With r²SCAN+rVV10, we obtain for BaGeSc (P4/nmm) a magnetisation of 0.11 T and a spin polarisation at Fermi level of 23 %.
Calculations on a P_Se center in In4Se3 (Pnnm) (site 4g at 0.35 0.1 0) with DD-RSH-CAM yield a transition level above valence band (0/-1) of 0.00 eV and a transition level below conduction band (0/-1) of 0.59 eV.
Calculations on a random alloy of Co2Mn0.5Ti0.5Sn (Fm-3m) with DFT (r2SCAN) yield a mean sizes of spin moments in atomic spheres (Co) of 1.12 μB, a mean sizes of spin moments in atomic spheres (Mn) of 3.54 μB and a mean sizes of spin moments in atomic spheres (Ti) of 0.36 μB.
With r²SCAN with HSE06 band edges, we obtain for a H_i center in ordered inverse spinel O4TiZn2 an emission width at 300 K (hole capture at charge 0) of 0.59 eV.
Calculations on a Nb4S8V(10-11) slab (P63/mmc) (half a plane of S termination above V, 2 S, 2 S and 4 Nb) with DFT (r2SCAN) yield a work function of 5.31 eV.
With DFT (r2SCAN), we obtain for a random alloy of Sc0.75Mn0.25B2 (P6/mmm) an energy of formation of -0.74 eV per atom.
With DFT (r2SCAN), we obtain for the (001) surface of KNOF2 (Pnma) (ending in O over N, 2 F, K and O, from the bulk band edges) an electron affinity of 3.28 eV.
Calculations on the As_N-N_i associate in wurtzite GaN (P63mc) with hybrid DFT (HSE06) (remark: As_N–N_i(-1) is lower with its parts further apart) yield a net spin moment (charge -1) of 0 μB.
Calculations on a HfO8Sr6(100) slab (Fm-3m) (O termination above Sr4O2, from the bulk band edges) with hybrid DFT (HSE06) yield an electron affinity of -0.31 eV.
With DFT (r2SCAN), we obtain for a LaRuSi2(100) slab (P21/m) (La termination above Si) a tensile surface stress averaged over directions of 1.3 N/m.
With r²SCAN+rVV10 with HSE06 band edges, we obtain for an O_Te center in K2Te3 (Pnma) (site 4c at 0.24 0.25 0.79) (remark: further charges may be stable) an emission width at 300 K (electron capture at charge +1) of 0.31 eV.
With r²SCAN+rVV10 with HSE06 band edges, we obtain for a Sn_Te center in Cs2I6Te (Fm-3m) (remark: further charges may be stable) a unpaired electrons (charge 0) of 0.00 and a unpaired electrons (charge -1) of 1.
With r²SCAN+rVV10, we obtain for an AgBaScTe3(10-1) slab (P21/m) (Ba termination above Te) a surface energy of 0.63 J/m².
With DD-RSH-CAM, we obtain for an Al_Mg center in Mg2S3Zn (Cc) (site 4a at 0 0.08 0) a transition level above valence band (+1/-1) of 4.65 eV and a transition level below conduction band (+1/-1) of 0.40 eV.
Calculations on a H_i center in CuInSe3Zr (Cmcm) with r²SCAN with HSE06 band edges yield a transition level above valence band (+1/-1) of 0.32 eV and a transition level below conduction band (+1/-1) of 0.46 eV.
Calculations on a V_Pd⁰ center in Pd2Si2Y (I4/mmm) (Pd-rich) with DFT (r2SCAN) yield a unrelaxed formation energy of 2.07 eV and a change of net moment of 0.0 μB.
Calculations on an I_Te center in Be2MgTe3 (Cc) (site 4a at 0.36 0.4 0.1) with hybrid DFT (HSE06) (remark: further charges may be stable) yield a transition level above valence band (+1/-1) of 2.41 eV and a transition level below conduction band (+1/-1) of 0.34 eV.
Calculations on a Fe_Ti center in tetragonal BaO3Ti with r²SCAN with HSE06 band edges (remark: further charges may be stable; By its imaginary polar vibration the perfect crystal would distort at 0 K, and these numbers are for the undistorted form) yield a transition level above valence band (+1/-1) of 1.13 eV, a transition level below conduction band (+1/-1) of 2.18 eV, a transition level above valence band (-1/-2) of 2.76 eV and a transition level below conduction band (-1/-2) of 0.55 eV.
Calculations on a random alloy of Cu2ZnSi0.875Sn0.125S4 (Pmn21) with hybrid DFT (HSE06) yield a calculated band gap of 2.29 eV.
With hybrid DFT (HSE06), we obtain for an ordered Ge0.25Si0.75(001) slab (P-4m2) (Si termination above Si and Si, from the bulk band edges) an ionization potential of 5.20 eV.
With r²SCAN+rVV10 with HSE06 band edges, we obtain for platinum-site vanadium in α-O2Pt (P63mc) an emission width at 300 K (hole capture at charge -1) of 0.30 eV.
Calculations on a CuGdO2(10-10) slab (P63/mmc) (CuO2 termination above 2 Gd) with DFT (r2SCAN) yield a moment within spheres of topmost atoms (Gd) of 6.81 μB.
Calculations on interstitial Lu in LuTaO4 (I41/a) with r²SCAN with HSE06 band edges yield a zero phonon line (hole capture at charge +2) of 4.19 eV, a relaxation energy (hole capture at charge +2) of 0.69 eV, a mean phonon energy (hole capture at charge +2) of 56 meV, a classical barrier to nonradiative capture (hole capture at charge +2) of 4.47 eV, an emission peak if radiative (hole capture at charge +2) of 3.50 eV and an emission width at 300 K (hole capture at charge +2) of 0.52 eV.
With hybrid DFT (HSE06), we obtain for an As_Se center in GePRb3Se7 (P-1) (site 2i at 0.04 0.93 0.69) a transition level above valence band (+1/0) of 0.76 eV, a transition level below conduction band (+1/0) of 1.73 eV, a transition level above valence band (0/-1) of 1.28 eV and a transition level below conduction band (0/-1) of 1.22 eV.